[PBEsol] In7GaAsSb7 [Cm], neutral As-on-In antisite (site 7 of 7), 48-atom cell, from the pure elements: defect formation energy = 1.2 eV
[r2SCAN+rVV10] WTaS2Se2 [P3m1], neutral point defect S_W, 24-atom supercell, referenced to the pure elements (remark: doubtful: it includes the strain energy of another functional's geometry): defect formation energy = 5.7 eV